DFT results

## aqueous [Fe(NH3)5(H2O)]³⁺, octahedral, doublet
B3LYP-D4/C-PCM with 12 explicit outer waters results
average Fe–N(NH₃) bond distance: 2.001 Å
mean Fe–O(H2O) bond length: 1.964 Å
number of solute–H···OH₂ hydrogen bonds to the outer waters: 10
number of H-bonds accepted from outer-shell waters: 0.00

## aqueous [Fe(NH₃)₃(H₂O)₃]³⁺ ion, octahedral, S = 5/2
B3LYP-D4/C-PCM with 12 explicit outer waters results
average Fe–N(NH₃) bond distance: 2.135 Å
mean Fe–O(H2O) bond length: 2.054 Å
number of solute–H···OH₂ hydrogen bonds to the outer waters: 8
number of H-bonds accepted from outer-shell waters: 2